Calculated properties

Compound & Space group & Theory & Frequency of the lowest-lying optic mode at the zone centre [cm⁻¹] \\
\hline
GdCuO3 & R-3c & r2SCAN+U & 39 \\